Calculated properties

HSE06 predicts that orthorhombic CsPbBr3 (Pnma) (+2% uniaxial strain along [001], other dimensions held) has a theoretical band-gap energy of 3.77 eV.